Calculated properties

Within DFT (LDA), a 4-layer stack of BN in Ab Bc Ca Bc stacking (stacking sequence read from the bottom up, capital letters denote anions) (remark: not checked against measurements; the LDA lacks long-range dispersion) is found to have an interlayer binding energy per interface of 10.29 meV/Å^2. Within optB86b-vdW, bilayer MoSe₂ (0° twist, sliding from AbA BcB to AbA CaC) (biaxially strained by +2%, stacking written from the bottom layer up, anion sites capitalized) (remark: not checked against measurements; sensitive to the choice of valence shells) is found to have an interlayer E_bind of 24.70 meV/Å^2, an interlayer slip barrier of 18.47 meV per unit cell, an area-normalised energy barrier to interlayer sliding of 1.893 meV/Å^2 and a maximum interlayer shear stress of 495 MPa. Within DFT (LDA), a bilayer of α-In2Se3 (fourfold side down) on α-In2Se3 (fourfold side up) sliding from AcBbA BaAcB to AcBbA CbBaC stacking (stacking sequence read from the bottom up, capital letters denote anions) (remark: not checked against measurements; the LDA lacks long-range dispersion) is found to have an interlayer binding energy (in AcBbA CbBaC stacking) of 10.49 meV/Å². a 5-layer stack of WSe2 in AbA BcB CbC BcB CbC stacking (stacking sequence read from the bottom up, capital letters denote anions) was studied in r2SCAN+rVV10 (remark: not checked against measurements), where its interlayer binding energy per interface equals 22.37 meV/Å^2, its change in electrostatic potential from the bottom vacuum to the top vacuum equals -47.6 mV and its out-of-plane 2D polarization (positive upward) equals -0.421 pC/m. 1L-SnSe₂ on polar 1L-Ga₂Se₃ (α-In₂Se₃ type) (1×1/1×1 stacking, polar layer strained to match, polarization pointing toward SnSe₂ on its tetrahedral side) was studied in rev-vdW-DF2 (remark: not checked against measurements; rough, as the gap is nearly or fully closed), where its interlayer E_bind equals 17.40 meV/Å^2 and its interlayer spacing d (between the facing atomic planes) equals 3.050 Å. Within DFT (LDA), a stack of MoS2, MoS2 and WS2 (bottom to top) in AbA BcB CbC stacking (sites lettered from the bottom, anions in capitals, strained to a common lattice) (remark: not checked against measurements; the LDA lacks long-range dispersion) is found to have an interlayer binding energy per interface of 12.82 meV/Å^2. Within DFT (LDA), a 3-layer stack of H-MoTe2 in AbA BcB CbC stacking (sites lettered from the bottom, anions in capitals) (remark: not checked against measurements; the LDA lacks long-range dispersion) is found to have an interlayer binding energy per interface of 14.63 meV/Å^2. Within optB86b-vdW, monolayer MoS2 on a polar monolayer of CuBiP2S6 (2×2 on 1×1 cells, the polar layer strained to fit, the polar layer's dipole towards MoS2, which lies on its side with the Cu) (remark: not checked against measurements) is found to have an interlayer E_bind of 20.96 meV/Å^2, an interlayer spacing d (between the facing atomic planes) of 3.220 Å and a ΔV (vacuum above minus vacuum below) of 0.193 V. a bilayer of WSSe (S-W-Se from the bottom) on MoSe2 sliding from AbA BcB to AbA CaC stacking (anion positions in capital letters, lowest plane first, strained to remove the lattice mismatch) was studied in r2SCAN+rVV10 (remark: not checked against measurements), where its interlayer binding energy (in AbA BcB stacking) equals 21.64 meV/Å², its sliding barrier (out of AbA BcB stacking) equals 17.30 meV per unit cell, its sliding barrier per area (out of AbA BcB stacking) equals 1.872 meV/Å², its barrier to interlayer sliding (initial stacking AbA CaC) equals 12.90 meV per unit cell and its peak interlayer shear stress (out of AbA BcB stacking) equals 485 MPa. Within optB86b-vdW, monolayer ZrSe2 on a polar monolayer of α-In2Se3-type Ga2Se3 (1×1 on 1×1 cells, the polar layer strained to fit, the polar layer's dipole away from ZrSe2, which lies on its sixfold side) (remark: not checked against measurements) is found to have an interlayer E_bind of 22.53 meV/Å^2 and an interlayer spacing d (between the facing atomic planes) of 3.000 Å. R-type (parallel) bilayer InSe sliding from the AbbA BccB state to the AbbA CaaC state (biaxially strained by +2%, stacking written from the bottom layer up, anion sites capitalized) was studied in DFT (LDA) (remark: not checked against measurements; the LDA lacks long-range dispersion), where its interlayer E_bind equals 10.86 meV/Å^2. Within optB86b-vdW, monolayer MoS₂ supported by a polar CuGaP₂Se₆ monolayer (2×2 on 1×1, polar layer lattice-matched by strain and polarized toward MoS₂, contact on its copper side) (remark: not checked against measurements) is found to have an interlayer E_bind of 21.95 meV/Å^2, an interlayer spacing d (between the facing atomic planes) of 3.290 Å and a ΔV (vacuum above minus vacuum below) of 0.176 V. Within r2SCAN+rVV10, AbA/BcB/CaC/AbA/BcB/CaC/AbA-stacked 7-layer WS₂ (stacking sequence read from the bottom up, capital letters denote anions) (remark: not checked against measurements) is found to have an interlayer binding energy per interface of 22.43 meV/Å^2. Within DFT (LDA), bilayer MoS₂ (0° twist, sliding from AbA BcB to AbA CaC) (biaxially strained by +4%, stacking written from the bottom layer up, anion sites capitalized) (remark: not checked against measurements; the LDA lacks long-range dispersion) is found to have an interlayer E_bind of 13.61 meV/Å^2. Within r2SCAN+rVV10, a 5-layer stack of GaSe in AbbA BccB CaaC AbbA BccB stacking (stacking sequence read from the bottom up, capital letters denote anions) (remark: not checked against measurements) is found to have an interlayer binding energy per interface of 15.05 meV/Å^2, a change in electrostatic potential from the bottom vacuum to the top vacuum of -70.7 mV and an out-of-plane 2D polarization (positive upward) of -0.626 pC/m. a bilayer of WSSe (Se-W-S from the bottom) on WSSe (S-W-Se from the bottom) sliding from AbA BaB to AbA CbC stacking (sites lettered from the bottom, anions in capitals) was studied in optB86b-vdW (remark: not checked against measurements; sensitive to the choice of valence shells), where its areal interlayer binding energy with AbA BaB stacking order equals 25.50 meV/Å^2, its barrier to interlayer sliding (initial stacking AbA BaB) equals 30.73 meV per unit cell, its interlayer sliding barrier per unit area starting from the AbA BaB configuration equals 3.398 meV/Å^2, its energy barrier for sliding out of the AbA CbC configuration equals 1.65 meV per unit cell and its interlayer τ_max (sliding from AbA BaB) equals 677 MPa.